{"compound": "ordered BiSe1.75S0.25", "space_group": "Cm", "method": "LDA", "remark": "doubtful: it includes the strain energy of another functional's geometry", "mixing enthalpy with respect to C2/m BiSe2 and C2/m BiS2 [meV atom⁻¹]": 3.921}
{"compound": "wolframite-type MgWO4", "space_group": "P2/c", "system": "La substituting for W, 1 in 8", "method": "r²SCAN+rVV10", "total spin moment per cell [μB]": 3, "largest single-site spin moment (m_max) [μB]": 0.728}